Simulation summary

When charge-compensated Ho-doped tetragonal ZrO2 (P42/nmc) with Ho on 18.8% of cation sites and vacancies on 4.69% of O sites (fully relaxed Zr26Ho6O61 supercell, one special quasi-random structure) is calculated with DFT (r2SCAN) (remark: not checked against measurements; the tetragonal cell has distorted in this method; nearer to cubic than to tetragonal), the pseudocubic lattice parameter, shortest axis is 5.157 Å, the intermediate pseudocubic lattice constant is 5.159 Å and the longest cell edge in the pseudocubic setting is 5.164 Å.

We ran r2SCAN on r2SCAN+rVV10 geometries on a surface Si atom (bonded to 3 C, and to C of the adsorbate; 0.1 Å above the adsorbate-free surface's top heavy atom) beside reacted SiMe3(NMe2) (split into C4H12NSi (on C and Si) and CH3 (on Si)) on clean 4H-SiC (11-20) (coverage 0.93 × 10¹⁴ cm⁻²) (remark: other products may be lower) and found that its ground-state Bader charge of Si is 2.76 e and its final-state partial charge on Si from Bader analysis, including the charge of the core hole is 1.70 e.

We ran r2SCAN+rVV10 on the reaction B-O + H2S → B-SH + H-O of one molecule with one B-O bond in Si28B6P4O75 model of BPSG with three B and two P for every 14 Si (one typical scissile bond of 1.38 Å, first coordination shell of the attacked B: 3 O, of the leaving O: 1 B and 1 P subtending 142°) (remark: barely checked against measurements; the glass is a bond-switching model; probably about 0.2 eV too low, to judge by coupled cluster on molecules) and found that its TS energy (relative to the isolated molecule and bare glass) is 1.78 eV and its activation energy relative to the molecule's lowest-energy state next to the bond is 1.93 eV.

We ran ωB97M-V//ωB97X-D3(BJ) on the gas-phase dissociation CrO2Et2 → Cr(O)Et2 + O (remark: not checked against measurements; unsure, as CCSD(T) disagrees; the double hybrid and the other functionals disagree) and found that its dissociation energy at 0 K is 4.86 eV.